First-principles data

Formula, Method, 298 K reaction enthalpy [eV]
reaction 1/2 [RhCl(CO)2]2(g) → Rh(s) + 1/2 Cl2(g) + 2 CO(g), CCSD(T) with measured sublimation enthalpies, 1.85
reaction Mo(CH2CHCH2)Cp(CO)2(g) + 5 NH3(g) → Mo(s) + CH2CCH2(g) + 5 HCN(g) + 2 CO(g) + 8 H2(g), CCSD(T) with measured sublimation enthalpies, 10.26